strontium tin nitride (Sr7SnN6) in Pbcn, orthorhombic was studied in r2SCAN shifted to the HSE06 gap, where its refractive index at 589 nm (along a) equals 2.65, its refractive index at 589 nm (along b) equals 2.64 and its refractive index at 589 nm (along c) equals 2.65.
Within DFT-r2SCAN, CaMg3Ni2 in P6/mmm is found to have a reflectance (450 nm) of 66 %, a reflectance (550 nm) of 61 %, a reflectance (633 nm) of 58 % and a reflectance (650 nm) of 58 %.
Within DFT-r2SCAN, La10Au3As8O10 in I4/m is found to have a states at the Fermi level of 0.055 per eV per atom.
YSc3Mg4 intermetallic in P4/mmm, tetragonal was studied in DFT-r2SCAN, where its unscreened plasma energy of free electrons equals 3.62 eV, its lowest plasmon equals 11.76 eV, its plasmonic quality −ε1/ε2 at 633 nm equals 0.20, its sunlight absorbed by an opaque piece equals 43 %, its daylight through a 10 nm film equals 28 % and its width of hyperbolic range equals 0.00 eV.
barium zirconium oxide (Ba2ZrO4) in Pbam, orthorhombic was studied in DFT-r2SCAN, where its gap slope with pressure equals 0.7 meV/GPa, its calculated gap slope with log volume equals -0.07 eV, its calculated least direct gap slope with log volume equals -1.06 eV and its hydrostatic bulk modulus equals 105 GPa.
HfZrZn3 intermetallic in Cmcm, orthorhombic was studied in DFT-r2SCAN, where its energy of formation equals -0.3 eV/atom.
magnesium thiogallate in I-42m, tetragonal was studied in DFT-r2SCAN, where its quadrupole coupling size (Ga) equals 1.77 MHz, its highest NQR line (Ga) equals 0.887 MHz, its field gradient Vzz (S) equals -11.6 ×10²¹ V/m², its field gradient's asymmetry (S) equals 0.65, its quadrupole coupling size (S) equals 19.5 MHz and its highest NQR line (S) equals 10.4 MHz.
AuRuS2O8 in P-1, triclinic was studied in DFT-r2SCAN, where its energy of formation equals -1.0 eV/atom.
C8H6Br2Cu2N4 in P21/c, monoclinic was studied in r2SCAN + SOC, where its valence spin splitting equals 0.00 meV, its valence spin splitting coefficient α equals 0.00 eV Å, its conduction spin splitting equals 0.00 meV and its conduction spin splitting coefficient α equals 0.00 eV Å.
BaReO4F in C2/m was studied in r2SCAN + SOC, where its valence spin splitting equals 0.00 meV, its valence spin splitting coefficient α equals 0.00 eV Å, its conduction spin splitting equals 0.00 meV and its conduction spin splitting coefficient α equals 0.00 eV Å.
Ba2Sn7 intermetallic in R-3m, rhombohedral was studied in DFT-r2SCAN, where its states at Fermi level with spin-orbit coupling equals 0.58 per eV per atom.
Ni3VO8As in C2/m, monoclinic was studied in r2SCAN+U shifted to the HSE06 gap, where its refractive index at long wavelengths equals 2.09, its electronic permittivity equals 4.39, its refractive index at 589 nm equals 2.16, its birefringence at long wavelengths equals 0.054, its birefringence at 589 nm equals 0.059 and its Abbe number equals 23.